First-principles data

With r2SCAN with semicore states, we obtain for an O atom (bonded to 2 In, 1 Ga and 1 Zn at 2.02 to 2.30 Å) in low-density non-crystalline InGaZnO4 (mass density 4.75 g/cm³) (melt-quench model no. 6, without defects) (remark: such values missed their lab check; a learned potential made the glass; the sign means little, as η is near 1) a ¹⁷O NMR quadrupolar coupling parameter C_Q of -2.53 MHz.
With DFT-r2SCAN, we obtain for an O atom (bonded to 2 In and 2 Zn; 3.33 Å from the defect) at an O vacancy holding one H (charge +1; as H on metal; the missing O was bonded to 3 In and 1 Zn; nearest metals Zn at 2.0 Å, In at 2.2 Å, In at 2.2 Å, In at 2.7 Å and Zn at 3.3 Å) in amorphous In-Zn oxide (In:Zn = 1:1) (remark: such values missed their lab check; a learned potential made the glass) a ¹⁷O NMR quadrupolar coupling parameter C_Q of -1.74 MHz and an electric-field-gradient (EFG) asymmetry η of 0.51.
Calculations on an O atom (bonded to 2 In and 1 Zn; 3.18 Å from the defect) at an O vacancy holding one H (charge +1; as H on metal; the missing O was bonded to 4 In; nearest metals In at 2.0 Å, In at 2.3 Å, In at 2.4 Å, In at 2.4 Å and In at 3.4 Å) in amorphous multicomponent oxide with In, Ga and Zn cations in a mole ratio of 3:1:2 with LAK on r2SCAN geometries (remark: such values missed their lab check; a learned potential made the glass; the structure isn't a minimum in HSE06; includes a lasting rearrangement of the glass) yield a ¹⁷O NMR quadrupolar coupling parameter C_Q of 4.64 MHz.
Calculations on an O atom (bonded to 3 In and 1 Ga at 1.85 to 2.35 Å) in amorphous indium gallium oxide with an atomic In:Ga ratio of 3:1 (melt-quench model no. 1, without defects) with HSE06 on r2SCAN geometries (remark: such values missed their lab check; a learned potential made the glass) yield a ¹⁷O NMR quadrupolar coupling parameter C_Q of -3.30 MHz.
With DFT-r2SCAN, we obtain for an O atom (bonded to 4 In at 2.09 to 2.33 Å) in amorphous In2O3 (defect-free, quenched sample 1) (remark: such values missed their lab check; a learned potential made the glass) a ¹⁷O NMR quadrupolar coupling parameter C_Q of 1.21 MHz and an electric-field-gradient (EFG) asymmetry η of 0.62.
Calculations on an O atom (neighbours In at 2.14 Å (which has 4 O), In at 2.17 Å (6 O), In at 2.37 Å (6 O), In at 2.38 Å (7 O); 2.74 Å from the defect) at an O vacancy holding one H (charge +1; as H on metal; the missing O was bonded to 2 In and 2 Zn; nearest metals Zn at 1.8 Å, Zn at 1.9 Å, In at 2.0 Å, In at 2.6 Å and In at 3.7 Å) in amorphous multicomponent oxide with In, Ga and Zn cations in a mole ratio of 4:2:3 with HSE06 on r2SCAN geometries (remark: such values missed their lab check; a learned potential made the glass) yield a ¹⁷O NMR quadrupolar coupling parameter C_Q of 2.31 MHz and an electric-field-gradient (EFG) asymmetry η of 0.63.
With DFT-r2SCAN, we obtain for an O atom (bonded to 3 In; 3.80 Å from the defect) at an O vacancy (charge 0; the missing O was bonded to 3 In; nearest metals In at 2.0 Å, Zn at 2.2 Å, In at 2.4 Å, In at 2.5 Å and In at 2.9 Å) in amorphous multicomponent oxide with In, Ga and Zn cations in a mole ratio of 5:1:3 (remark: such values missed their lab check; a learned potential made the glass; the structure isn't a minimum in HSE06; it may ionize in a larger cell) a ¹⁷O NMR quadrupolar coupling parameter C_Q of 6.60 MHz and an electric-field-gradient (EFG) asymmetry η of 0.21.
Calculations on an O atom (bonded to 4 In; 2.82 Å from the defect) at an O vacancy (charge +2; the missing O was bonded to 2 In and 1 Zn; nearest metals Zn at 2.1 Å, In at 2.4 Å, In at 2.4 Å, Zn at 3.0 Å and In at 3.3 Å) in amorphous In-Ga-Zn oxide (In:Ga:Zn = 5:1:6) with DFT-r2SCAN (remark: such values missed their lab check; a learned potential made the glass; includes a lasting rearrangement of the glass) yield a ¹⁷O NMR quadrupolar coupling parameter C_Q of 1.03 MHz and an electric-field-gradient (EFG) asymmetry η of 0.89.